| Compound | Case | Theory | Remark | Lower bound on the transition state's imaginary frequency [cm-1] |
|---|---|---|---|---|
| (101) surface of α-cristobalite SiO₂ with 4.9 Q³ silanols per nm² | reaction O-Si(SiCl3)Cl2* + iPrOH → O-Si(SiCl3)Cl(OiPr)* + HCl (co-reactant's ligand exchange; following O-H* + Si2Cl6 → O-Si(SiCl3)Cl2* + HCl; the grafted Si is bonded to one O of the surface; SiCl3 = trichlorosilyl), 1.63 nm² supercell | r²SCAN+rVV10 | so low a frequency is only rough | 23 |